Calculated properties

Q: What does DFT (LDA) give for W2P3 [P63/mmc]?
A: The density of states within about 0.2 eV of the Fermi energy is 0.773 states/eV per atom.

Task: estimate the DFT-PBEsol result for BaAu3Ga [I4mm].
Answer: lowest zone-centre optic mode frequency (negative when imaginary) 15.27 cm^-1

Task: estimate the PET-OMAD-S (machine-learned potential) result for Pt2CuAu [I4/mmm] (remark: without LO-TO splitting).
Answer: highest Γ-point phonon frequency 192 cm^-1

Q: What does DFT-HSE06 give for BaSeI [Immm]?
A: The computed band gap is 3.15 eV.